Computed values

Li2O5 (Cm) by DFT (r2SCAN) -> density 2.28 g/cm³, energy above the lowest-energy combination of other phases 107 meV/atom, energy of cohesion 3.26 eV per atom, density of states at the Fermi level 0.20 per eV per atom